Relaxed structures from a DFT study of S on Zn's site at the perfect screw dislocation in ZnS (F-43m)

They can include metastable forms and reference structures, such as a clean host or a free molecule. Learned potentials proposed many of the starting structures, and made any amorphous part.

The defect in the dipole's cell (S289Zn287), relaxed in r2SCAN:
576
Lattice="20.1315 -18.6379 1.9058 19.5898 18.6379 -1.9058 0 0 15.2456" pbc="T T T"
S 11.764 8.883 -0.837
Zn 27.187 9.74 -0.75
S 16.172 5.776 -0.581
S 22.782 5.849 -0.565
S 24.983 8.963 -0.607
Zn 13.964 9.646 -0.593
Zn 18.364 6.578 -0.522
S 18.371 8.908 -0.489
Zn 20.562 9.708 -0.492
S 13.973 11.967 -0.471
Zn 22.746 12.835 -0.41
S 20.556 12.038 -0.349
Zn 16.152 12.774 -0.336
S 22.706 15.163 -0.179
S 16.151 15.098 -0.061
Zn 18.317 15.91 -0.069
S 1.895 -0.379 0.18
Zn 4.072 0.431 0.223
Zn 37.207 0.367 0.275
Zn 11.906 -2.745 0.385
S 35.023 -0.437 0.374
S 8.471 -0.35 0.409
S 4.042 2.754 0.447
Zn 6.231 3.541 0.619
Zn 32.742 3.454 0.638
Zn 30.587 0.324 0.676
S 6.232 5.867 0.668
S 30.536 2.666 0.815
S 32.717 5.789 0.781
Zn 8.441 6.608 0.894
Zn 28.302 6.605 0.999
Zn 29.69 -5.908 1.065
Zn 9.789 -5.762 1.129
S 29.916 -3.65 1.056
S 10.661 2.676 1.066
Zn 26.097 3.5 1.138
S 28.29 8.939 1.125
Zn 10.669 9.634 1.069
S 28.322 -0.307 1.218
Zn 10.636 0.351 1.155
S 12.866 5.763 1.158
S 26.098 5.832 1.173
S 7.589 -6.562 1.315
Zn 12.872 3.431 1.275
Zn 15.065 6.545 1.315
Zn 21.668 6.614 1.347
S 15.071 8.873 1.321
Zn 23.869 9.736 1.317
S 9.798 -3.431 1.362
S 17.283 2.683 1.432
S 23.895 2.749 1.371
S 19.476 5.816 1.386
S 21.673 8.944 1.403
Zn 17.261 9.673 1.421
Zn 28.104 -2.553 1.532
S 15.115 -0.461 1.549
Zn 19.473 3.486 1.453
S 23.862 12.066 1.472
Zn 5.297 -2.663 1.646
Zn 17.297 0.353 1.618
Zn 23.867 0.427 1.551
S 17.26 12 1.561
Zn 19.444 12.804 1.576
S 21.698 -0.382 1.657
S 19.419 15.131 1.813
Zn 21.596 15.94 1.761
S 19.601 -3.517 2.009
S 26.115 -3.478 2.007
Zn 15.23 -2.765 2.047
Zn 31.826 -2.819 1.954
Zn 21.769 -2.701 1.981
S 5.177 -0.357 2.111
S 38.328 -0.407 2.149
Zn 0.788 0.399 2.109
Zn 19.77 -15.148 2.326
S 17.501 -6.641 2.334
S 24.125 -6.57 2.335
Zn 19.688 -5.842 2.265
S 13.064 -3.561 2.296
Zn 33.874 0.321 2.324
Zn 7.345 0.452 2.319
S 17.578 -15.942 2.377
S 19.756 -12.818 2.428
Zn 21.951 -12.023 2.439
S 21.944 -9.692 2.418
Zn 17.522 -8.969 2.44
Zn 26.344 -5.811 2.429
Zn 15.334 -12.081 2.531
Zn 24.144 -8.902 2.486
Zn 13.095 -5.875 2.545
S 31.68 -0.491 2.518
S 33.846 2.664 2.514
S 7.343 2.768 2.536
S 15.324 -9.751 2.575
S 28.574 -9.7 2.693
Zn 31.614 6.586 2.714
Zn 29.43 3.479 2.758
S 9.551 5.808 2.832
Zn 10.901 -8.919 2.862
Zn 9.547 3.476 2.929
S 29.41 5.814 2.877
S 30.822 -6.7 2.979
S 10.894 -6.586 2.987
S 27.203 2.778 3.047
Zn 11.766 6.537 3.049
S 11.774 8.86 2.999
Zn 24.986 6.624 3.099
Zn 27.187 9.74 3.058
S 11.8 -0.521 3.207
Zn 27.158 0.471 3.152
S 13.974 2.645 3.212
S 16.172 5.776 3.235
S 22.786 5.849 3.241
S 24.986 8.957 3.195
Zn 13.967 9.642 3.225
Zn 32.996 -5.891 3.343
Zn 6.471 -5.787 3.254
Zn 16.169 3.444 3.323
Zn 22.78 3.522 3.281
Zn 18.365 6.577 3.292
S 18.369 8.908 3.326
Zn 20.561 9.707 3.321
Zn 8.586 -2.619 3.422
Zn 13.976 0.306 3.412
S 20.59 2.724 3.364
S 13.974 11.962 3.35
Zn 22.744 12.834 3.403
S 6.42 -3.451 3.504
S 24.997 -0.34 3.459
Zn 20.591 0.398 3.545
S 20.553 12.036 3.467
Zn 16.151 12.771 3.478
S 18.414 -0.416 3.551
S 22.704 15.163 3.639
S 33.033 -3.592 3.746
Zn 18.311 15.908 3.744
Zn 35.173 -2.765 3.772
S 16.143 15.096 3.753
S 22.876 -3.484 3.909
Zn 18.499 -2.734 3.891
Zn 25.023 -2.646 3.869
S 16.332 -3.549 3.971
S 1.9 -0.378 3.99
Zn 4.076 0.433 4.034
Zn 37.201 0.363 4.082
S 20.88 -15.912 4.219
S 20.805 -6.604 4.185
Zn 16.393 -5.87 4.234
Zn 22.999 -5.813 4.211
Zn 11.907 -2.745 4.197
S 35.017 -0.445 4.18
S 8.47 -0.35 4.222
Zn 16.456 -15.184 4.302
Zn 23.069 -15.112 4.262
S 23.061 -12.783 4.349
Zn 18.641 -12.061 4.34
S 18.633 -9.729 4.344
Zn 20.829 -8.935 4.314
S 4.045 2.756 4.258
S 16.443 -12.851 4.421
S 25.26 -9.663 4.412
S 14.205 -6.653 4.44
S 27.479 -6.556 4.398
Zn 6.233 3.543 4.43
Zn 32.738 3.454 4.448
Zn 25.259 -11.995 4.464
Zn 14.216 -8.979 4.494
Zn 30.569 0.331 4.495
S 6.234 5.87 4.479
Zn 27.472 -8.895 4.565
S 30.531 2.676 4.626
S 32.718 5.79 4.593
S 12.008 -9.719 4.737
S 29.878 -3.583 4.747
Zn 8.444 6.61 4.706
Zn 29.708 -5.853 4.837
Zn 28.304 6.616 4.81
Zn 9.789 -5.762 4.939
S 10.661 2.677 4.88
S 28.293 8.949 4.936
Zn 10.664 9.66 4.874
S 28.302 -0.265 5.037
Zn 10.636 0.352 4.968
Zn 26.08 3.549 4.975
S 12.867 5.765 4.983
S 26.092 5.871 4.996
S 7.59 -6.562 5.125
Zn 12.873 3.432 5.092
Zn 15.066 6.547 5.131
S 15.07 8.876 5.143
Zn 23.874 9.732 5.122
S 9.8 -3.431 5.173
S 17.288 2.682 5.244
S 23.891 2.762 5.188
S 19.481 5.815 5.197
Zn 21.675 6.611 5.158
S 21.678 8.941 5.212
Zn 17.261 9.674 5.236
Zn 19.479 3.485 5.266
S 23.866 12.064 5.28
S 15.119 -0.46 5.363
Zn 17.301 0.353 5.435
Zn 23.878 0.442 5.359
S 17.252 12.003 5.381
Zn 19.439 12.805 5.391
Zn 5.295 -2.662 5.46
Zn 28.129 -2.503 5.452
S 21.708 -0.376 5.463
S 19.402 15.132 5.634
Zn 21.583 15.939 5.577
Zn 31.798 -2.818 5.718
S 19.6 -3.516 5.814
S 26.129 -3.458 5.829
Zn 21.764 -2.697 5.782
Zn 15.234 -2.764 5.862
S 5.177 -0.355 5.924
Zn 0.792 0.399 5.917
S 38.332 -0.407 5.953
Zn 19.767 -15.149 6.137
S 17.502 -6.64 6.143
S 24.125 -6.564 6.147
Zn 19.688 -5.84 6.074
S 13.067 -3.559 6.108
Zn 33.87 0.322 6.126
Zn 7.345 0.456 6.131
S 17.574 -15.945 6.186
S 19.754 -12.818 6.239
S 21.945 -9.69 6.229
Zn 26.337 -5.805 6.245
Zn 15.334 -12.081 6.343
Zn 21.95 -12.022 6.251
Zn 17.522 -8.968 6.251
Zn 24.144 -8.901 6.298
S 31.678 -0.491 6.323
S 33.846 2.665 6.323
S 7.344 2.772 6.347
S 15.325 -9.75 6.386
Zn 13.098 -5.872 6.357
S 28.576 -9.696 6.508
Zn 31.615 6.591 6.523
Zn 29.424 3.492 6.563
S 9.552 5.818 6.646
Zn 10.904 -8.914 6.673
Zn 9.548 3.484 6.741
S 29.41 5.825 6.688
S 30.809 -6.666 6.777
S 10.897 -6.581 6.799
S 11.759 8.895 6.819
S 27.196 2.801 6.869
Zn 11.761 6.565 6.864
Zn 24.981 6.641 6.923
Zn 27.189 9.746 6.87
S 11.8 -0.52 7.018
Zn 27.143 0.495 6.959
S 13.977 2.644 7.024
S 16.177 5.776 7.046
S 24.985 8.97 7.012
Zn 13.961 9.656 7.039
Zn 6.473 -5.786 7.063
Zn 16.171 3.444 7.133
Zn 22.782 3.521 7.104
S 22.787 5.85 7.058
Zn 18.369 6.576 7.101
S 18.375 8.906 7.135
Zn 20.567 9.706 7.13
Zn 32.987 -5.882 7.153
Zn 8.587 -2.616 7.232
Zn 13.976 0.305 7.223
S 20.594 2.722 7.18
S 13.951 11.981 7.172
Zn 22.749 12.833 7.211
S 6.423 -3.45 7.315
S 24.989 -0.333 7.272
S 20.559 12.035 7.274
Zn 16.137 12.777 7.294
S 18.428 -0.415 7.365
Zn 20.61 0.395 7.364
S 22.707 15.162 7.446
S 33.004 -3.575 7.536
Zn 35.157 -2.763 7.578
S 16.096 15.102 7.58
Zn 18.278 15.906 7.563
S 22.852 -3.485 7.71
Zn 18.515 -2.733 7.708
Zn 24.991 -2.639 7.68
S 16.343 -3.546 7.783
S 1.895 -0.378 7.803
Zn 4.073 0.433 7.847
Zn 37.217 0.367 7.884
S 20.882 -15.912 8.028
S 20.8 -6.605 7.995
Zn 16.398 -5.867 8.046
Zn 22.991 -5.811 8.024
Zn 11.908 -2.743 8.008
S 35.036 -0.439 7.973
S 8.471 -0.347 8.033
Zn 16.456 -15.184 8.111
Zn 23.07 -15.111 8.072
Zn 20.827 -8.936 8.126
S 4.045 2.757 8.069
S 16.443 -12.85 8.232
S 23.062 -12.782 8.159
Zn 18.641 -12.061 8.151
S 18.633 -9.729 8.155
S 25.258 -9.662 8.223
S 27.469 -6.553 8.206
Zn 6.233 3.547 8.242
Zn 25.26 -11.993 8.275
Zn 14.219 -8.975 8.305
S 14.209 -6.65 8.251
Zn 30.558 0.343 8.285
Zn 32.741 3.46 8.255
S 6.237 5.875 8.29
Zn 27.467 -8.891 8.376
S 30.531 2.686 8.428
S 32.721 5.797 8.402
S 12.011 -9.714 8.548
Zn 8.445 6.624 8.519
Zn 29.69 -5.833 8.629
S 29.835 -3.56 8.578
Zn 28.304 6.624 8.62
S 10.662 2.68 8.69
S 28.293 8.955 8.748
Zn 10.648 9.707 8.695
Zn 9.791 -5.759 8.751
S 28.3 -0.288 8.815
Zn 10.636 0.354 8.779
Zn 26.081 3.557 8.796
S 12.87 5.768 8.786
S 26.092 5.878 8.816
S 7.591 -6.557 8.936
Zn 12.873 3.435 8.9
Zn 15.069 6.549 8.939
S 15.075 8.878 8.946
Zn 23.874 9.736 8.94
S 9.801 -3.428 8.985
S 23.898 2.756 9.009
S 19.481 5.816 9.009
Zn 21.674 6.615 8.97
S 21.679 8.944 9.025
Zn 17.266 9.675 9.043
S 17.287 2.682 9.055
Zn 19.477 3.486 9.076
S 23.867 12.067 9.093
S 15.119 -0.46 9.172
Zn 17.301 0.353 9.242
Zn 23.907 0.429 9.202
S 17.259 12.003 9.182
Zn 19.445 12.804 9.196
Zn 5.297 -2.662 9.269
S 21.728 -0.377 9.285
Zn 28.06 -2.529 9.379
S 19.408 15.131 9.431
Zn 21.588 15.939 9.381
Zn 31.792 -2.776 9.482
S 19.619 -3.51 9.632
S 26.046 -3.478 9.619
Zn 21.796 -2.699 9.62
Zn 15.235 -2.764 9.67
S 5.177 -0.355 9.735
Zn 0.784 0.396 9.731
S 38.321 -0.408 9.77
Zn 19.772 -15.147 9.946
Zn 19.694 -5.835 9.89
S 13.068 -3.558 9.918
Zn 33.926 0.355 9.908
Zn 7.344 0.457 9.942
S 17.581 -15.942 9.994
S 19.756 -12.817 10.049
S 21.941 -9.693 10.04
S 17.506 -6.636 9.955
S 24.104 -6.573 9.959
Zn 26.306 -5.8 10.043
Zn 21.951 -12.023 10.062
Zn 17.526 -8.964 10.063
Zn 24.138 -8.904 10.111
S 31.744 -0.44 10.08
S 33.866 2.691 10.128
Zn 15.337 -12.076 10.153
S 15.328 -9.746 10.197
Zn 13.099 -5.87 10.167
S 7.344 2.773 10.158
S 28.572 -9.678 10.323
Zn 31.62 6.597 10.332
Zn 29.441 3.505 10.364
Zn 10.905 -8.911 10.483
S 9.553 5.819 10.454
S 29.414 5.834 10.497
S 10.898 -6.578 10.61
S 30.769 -6.593 10.611
Zn 9.548 3.485 10.551
S 11.768 8.893 10.605
Zn 27.174 0.507 10.717
S 27.217 2.803 10.684
Zn 11.763 6.563 10.665
Zn 24.982 6.639 10.743
Zn 27.189 9.743 10.684
S 11.8 -0.52 10.829
S 13.976 2.644 10.832
S 24.986 8.968 10.828
Zn 13.968 9.659 10.841
Zn 6.475 -5.785 10.876
Zn 16.17 3.444 10.943
Zn 22.775 3.527 10.909
S 16.176 5.776 10.855
S 22.785 5.854 10.87
Zn 18.368 6.577 10.912
S 18.374 8.908 10.945
Zn 20.566 9.707 10.942
Zn 32.969 -5.861 10.979
Zn 8.588 -2.616 11.044
Zn 13.976 0.305 11.033
S 20.589 2.723 10.989
S 13.967 11.984 10.963
Zn 22.748 12.834 11.023
S 6.423 -3.449 11.126
S 25.049 -0.362 11.098
S 20.558 12.037 11.085
Zn 16.152 12.78 11.096
S 18.42 -0.415 11.172
Zn 20.6 0.395 11.166
S 22.706 15.163 11.255
S 32.897 -3.546 11.371
Zn 35.09 -2.755 11.406
S 16.119 15.106 11.357
Zn 18.296 15.91 11.357
S 22.904 -3.471 11.54
Zn 18.51 -2.734 11.513
S 16.339 -3.546 11.593
Zn 25.112 -2.703 11.625
S 1.895 -0.379 11.614
S 29.078 -2.177 11.657
Zn 4.072 0.432 11.658
Zn 37.203 0.362 11.704
S 20.88 -15.914 11.841
S 20.807 -6.599 11.809
Zn 22.999 -5.794 11.849
Zn 11.908 -2.743 11.82
S 35.012 -0.432 11.797
S 8.471 -0.348 11.844
Zn 16.475 -15.169 11.92
Zn 23.069 -15.112 11.884
Zn 20.833 -8.929 11.94
Zn 16.398 -5.867 11.856
S 4.044 2.756 11.881
S 16.451 -12.839 12.043
S 23.063 -12.782 11.97
Zn 18.649 -12.053 11.962
S 18.638 -9.723 11.967
S 25.258 -9.659 12.034
S 27.434 -6.529 12.018
Zn 25.26 -11.991 12.087
Zn 14.22 -8.972 12.116
S 14.209 -6.648 12.062
Zn 30.736 0.428 12.054
Zn 6.233 3.546 12.053
Zn 32.779 3.489 12.067
S 6.236 5.873 12.101
Zn 27.46 -8.872 12.193
S 30.565 2.732 12.236
S 32.73 5.815 12.214
Zn 8.445 6.621 12.328
S 12.012 -9.709 12.359
Zn 28.304 6.612 12.436
Zn 29.622 -5.821 12.467
S 10.662 2.679 12.5
Zn 10.658 9.689 12.48
Zn 9.791 -5.76 12.563
S 28.46 -0.321 12.551
Zn 10.635 0.353 12.589
Zn 26.076 3.536 12.607
S 12.868 5.767 12.591
S 26.094 5.858 12.63
S 28.292 8.945 12.562
S 7.592 -6.559 12.749
Zn 12.873 3.434 12.709
Zn 15.067 6.549 12.747
S 9.8 -3.429 12.796
S 23.888 2.757 12.811
S 19.478 5.816 12.821
Zn 21.67 6.615 12.783
S 15.073 8.878 12.752
S 21.676 8.944 12.838
Zn 23.871 9.736 12.753
S 17.285 2.682 12.866
Zn 19.474 3.486 12.887
Zn 17.264 9.676 12.852
S 23.865 12.067 12.906
S 15.117 -0.462 12.983
Zn 23.887 0.433 12.961
S 17.26 12.004 12.99
Zn 19.446 12.807 13.007
Zn 5.297 -2.662 13.08
S 21.712 -0.38 13.083
Zn 17.299 0.352 13.052
S 29.621 -3.48 13.153
S 19.41 15.133 13.237
Zn 21.59 15.94 13.191
S 19.605 -3.514 13.439
Zn 31.858 -2.795 13.391
Zn 21.777 -2.706 13.405
S 26.274 -3.394 13.486
Zn 15.234 -2.766 13.482
S 5.176 -0.356 13.545
Zn 0.785 0.397 13.542
S 38.322 -0.406 13.582
Zn 19.692 -5.838 13.699
S 13.067 -3.56 13.73
S 17.578 -15.944 13.808
Zn 19.77 -15.148 13.759
S 17.504 -6.635 13.767
S 24.124 -6.566 13.772
Zn 33.902 0.337 13.757
Zn 7.344 0.454 13.753
S 19.757 -12.818 13.861
Zn 21.952 -12.021 13.873
S 21.946 -9.691 13.852
Zn 17.527 -8.962 13.875
Zn 24.145 -8.892 13.923
Zn 26.301 -5.666 13.857
S 31.704 -0.466 13.932
S 33.857 2.677 13.948
Zn 15.347 -12.067 13.965
S 15.33 -9.74 14.009
Zn 13.097 -5.873 13.979
S 7.343 2.77 13.969
S 28.575 -9.683 14.126
Zn 31.611 6.583 14.149
Zn 29.437 3.467 14.193
Zn 10.903 -8.915 14.296
S 9.551 5.814 14.264
S 29.405 5.8 14.311
S 10.896 -6.583 14.422
S 30.798 -6.62 14.374
S 27.225 2.673 14.443
Zn 9.547 3.481 14.362
Zn 11.762 6.556 14.472
Zn 24.978 6.635 14.549
S 11.799 -0.522 14.639
S 13.975 2.643 14.643
Zn 6.473 -5.786 14.688
Zn 27.083 0.359 14.656
Zn 22.773 3.521 14.721
Zn 32.998 -5.866 14.779
Zn 13.975 0.305 14.843
S 20.586 2.722 14.8
Zn 16.168 3.444 14.754
S 6.422 -3.45 14.937
Zn 8.587 -2.618 14.855
S 24.939 -0.385 14.892
S 18.419 -0.416 14.984
Zn 20.6 0.393 14.972
S 33.041 -3.572 15.192
Zn 35.183 -2.756 15.211
Zn 25.01 -2.737 15.227
S 22.843 -3.499 15.348
Zn 18.508 -2.735 15.326
S 16.337 -3.548 15.405
S 20.797 -6.611 15.621
Zn 22.991 -5.821 15.643
S 20.88 -15.913 15.653
Zn 16.467 -15.178 15.736
Zn 23.068 -15.113 15.696
Zn 20.829 -8.939 15.749
Zn 16.394 -5.869 15.669
S 23.061 -12.784 15.782
Zn 18.645 -12.06 15.774
S 18.633 -9.73 15.779
S 25.258 -9.665 15.845
S 27.469 -6.553 15.816
S 16.447 -12.846 15.855
Zn 25.259 -11.995 15.899
Zn 14.215 -8.978 15.929
S 14.206 -6.653 15.874
Zn 27.463 -8.882 15.998
S 12.006 -9.722 16.172
